Calculated properties

rhombohedral Ge3 Si1 (space group R3m), -2.4% biaxial strain in the (11-20) plane
functional: SevenNet-0 (machine-learned potential)
remark: without LO-TO splitting
highest optical phonon frequency at Γ: 327 cm^-1